Computed values

Formula & Symmetry & Method & m$_{spin}$(V) [Bohr magnetons] \\
\hline
C15 HfV$_{2}$ & No. 227 & r2SCAN0 & 1.96 \\